Calculated properties

DFT (r2SCAN) predicts that indium-site gallium complexed with indium-site silicon (Ga_In–Si_In) in bixbyite diindium trioxide (charge +1, C1 symmetry, local vibrational mode: the 4th highest of 4 found about its light atoms) has a fractional contribution to the mode's kinetic energy from the largest contributor of 3 oxygen atoms 1.70 Å from the defect's silicon of 0.32, a fractional contribution to the mode's kinetic energy from the 2nd largest contributor of 3 oxygen atoms 1.70 Å from the defect's silicon of 0.29, a proportion of the vibrational mode's kinetic energy localised on the silicon of the defect of 0.18, a mode kinetic energy fraction on O at 1.67 Å from the defect's Si of 0.03 and a fraction of the mode's kinetic energy on an O atom 1.70 Å from the defect's Si (3rd largest fraction among 3 such atoms) of 0.02.
DFT (r2SCAN) gives yttrium-site zirconium complexed with a native oxygen interstitial (Zr_Y–O_i) in cubic yttrium sesquioxide (charge -2, C1 symmetry, local vibrational mode: the 2nd highest of 2) (remark: may lie within the host's longitudinal optical band) a normalised kinetic energy distribution (KED) weight in the mode for a neighbouring O atom 2.64 Å away from the defect's O of 0.21, a proportion of the vibrational mode's kinetic energy localised on the oxygen of the defect of 0.15, a normalised kinetic energy distribution (KED) weight in the mode for a neighbouring O atom 2.71 Å away from the defect's O of 0.11, a normalised kinetic energy distribution (KED) weight in the mode for a neighbouring O atom 2.51 Å away from the defect's O of 0.08, a normalised kinetic energy distribution (KED) weight in the mode for a neighbouring O atom 2.72 Å away from the defect's O of 0.05 and a normalised kinetic energy distribution (KED) weight in the mode for a neighbouring O atom 2.58 Å away from the defect's O of 0.03.
DFT (r2SCAN) gives P on Ge's site next to interstitial O in zinc-blende SiGe (F-43m) (an ordered alloy, charge +1, Cs symmetry, local vibrational mode: the 6th highest of 7, in a phonon gap) a modal KE fraction (nearby Ge, 3rd highest value of 4) of 0.03, a modal KE fraction (nearby Ge, 4th highest value of 4) of 0.03 and an angular deviation from ⟨110⟩ of the motion of the phosphorus atom in the defect of 16 deg.
DFT (r2SCAN) predicts that oxygen-site carbon complexed with zirconium-site lanthanum (C_O–La_Zr) in hafnium zirconate (Pc) (polar orthorhombic phase, Hf and Zr in alternate (001) planes, charge -1, at a 4-fold site of O, C1 symmetry, local vibrational mode: the only one, an asymmetric Hf-C-Zr stretch) has a proportion of the vibrational mode's kinetic energy localised on the carbon of the defect of 0.86.
DFT (r2SCAN) predicts that indium-site beryllium complexed with a phosphorus-on-indium antisite (Be_In–P_In) in zinc blende indium monophosphide (charge 0, Cs symmetry, local vibrational mode: the 9th highest of 13 found about its light atoms, in a phonon gap) (remark: further local modes may be missing) has a squared amplitude of the normalized mass-weighted eigenvector on a P atom 2.27 Å from the defect Be of 0.24, an E_kin(atom)/E_kin(mode) for one P at 2.31 Å from the defect P of 0.19, an E_kin(atom)/E_kin(mode) for P at 2.28 Å from the defect's P (higher ratio of 2 such atoms) of 0.11, a proportion of the vibrational mode's kinetic energy localised on the beryllium of the defect of 0.10, a kinetic energy distribution (KED) fraction of the mode for P at 2.28 Å from the defect P (lower-share atom of 2) of 0.10 and a proportion of the vibrational mode's kinetic energy localised on the phosphorus of the defect of 0.07.
DFT (r2SCAN) gives aluminum-site yttrium complexed with a native oxygen interstitial (Y_Al–O_i) in alpha-aluminum(III) oxide (R-3c) (charge +1, C1 symmetry, local vibrational mode: the only one, mainly a stretch of O-O) a normalised kinetic energy distribution (KED) weight in the mode for a neighbouring O atom 1.35 Å away from the defect's O of 0.48, a proportion of the vibrational mode's kinetic energy localised on the oxygen of the defect of 0.48 and a vibration angle of the defect's O atom with respect to the c-axis of 76 deg.
DFT (r2SCAN) predicts that a carbon-on-silicon antisite complexed with the hydrogen interstitial (C_Si–H_i) in 3C-carborundum (F-43m) (3C polytype, charge 0, C3v symmetry, local vibrational mode: the 3rd highest of 5, mostly of atoms other than the defect's H and C, degenerate, in a phonon gap) has a mode kinetic energy fraction on the larger contributor of 2 nearby C atoms of 0.16, a max. E_kin(atom)/E_kin(mode) among the 3 C atoms at 1.58 Å from the defect C of 0.14, an E_kin(atom)/E_kin(mode) for C at 1.58 Å from the defect C (rank 2 of 3 such atoms, largest share first) of 0.10, a proportion of the mode's vibrational kinetic energy localized on one C neighbor 1.58 Å from the C of the defect (3rd highest of 3 such neighbors) of 0.08 and a modal KE fraction (nearby C, lower value of 2) of 0.07.
DFT (r2SCAN) gives gallium-site boron complexed with gallium-site calcium (B_Ga–Ca_Ga) in wurtzite gallium mononitride (P63mc) (charge 0, Cs symmetry, local vibrational mode: the 6th highest of 9, mostly of atoms other than the defect's B, in a phonon gap) a fractional contribution to the mode's kinetic energy from the larger contributor of 2 nitrogen atoms 1.54 Å from the defect's boron of 0.50, a mode kinetic energy fraction on N at 1.44 Å from the defect's B of 0.19, a KE(N)/KE(mode) for N at 1.54 Å from defect B (lower ratio of 2 such atoms) of 0.13 and a squared amplitude of the normalized mass-weighted eigenvector on a Ca atom close to the defect of 0.03.
DFT (r2SCAN) predicts that gallium-site beryllium complexed with the lithium interstitial (Be_Ga–Li_i) in zinc blende gallium monoarsenide (charge 0, C3v symmetry, local vibrational mode: the highest of 4) (remark: may depend on the cell's size and k-points) has a proportion of the vibrational mode's kinetic energy localised on the beryllium of the defect of 0.89, a proportion of the vibrational mode's kinetic energy localised on the lithium of the defect of 0.07, a mode kinetic energy fraction on As at 2.24 Å from the defect's Be of 0.03 and an angular deviation from ⟨111⟩ of the motion of the beryllium atom in the defect of 0 deg.
DFT (r2SCAN) predicts that gallium-site silicon complexed with gallium-site silicon (Si_Ga–Si_Ga) in cubic gallium monophosphide (charge +1, C2v symmetry, local vibrational mode: the 5th highest of 6) (remark: may lie within the host's longitudinal optical band) has a mode KE fraction on one P at 2.28 Å from defect Si (4th highest of 4 values) of 0.06, a squared amplitude of the normalised mass-weighted eigenvector on a P atom 2.29 Å from the defect Si, larger of 2 such values of 0.03 and a mode KE fraction on one P at 2.29 Å from defect Si (lower of 2 values) of 0.03.
DFT (r2SCAN) gives oxygen-site sulfur complexed with the zinc vacancy (S_O–V_Zn) in wurtzite zinc monoxide (P63mc) (charge -2, Cs symmetry, local vibrational mode: the 4th highest of 4 found about its light atoms, in a phonon gap) a modal KE fraction (nearby Zn, 4th highest value of 4) of 0.06, a squared amplitude of the normalized mass-weighted eigenvector on a Zn atom 2.23 Å from the defect S of 0.04 and a squared amplitude of the normalized mass-weighted eigenvector on a Zn atom 2.24 Å from the defect S of 0.03.
DFT (r2SCAN) predicts that aluminum-site hafnium complexed with a native nitrogen interstitial (Hf_Al–N_i) in wurtzite aluminium nitride (P63mc) (charge +1, C1 but nearly Cs symmetry, local vibrational mode: the only one, mainly a stretch of N-N) (remark: the structure changed as it relaxed) has a normalised kinetic energy distribution (KED) weight in the mode for a neighbouring N atom 1.36 Å away from the defect's N of 0.51, a proportion of the vibrational mode's kinetic energy localised on the nitrogen of the defect of 0.47 and a vibration angle of the defect's N atom with respect to the c-axis of 82 deg.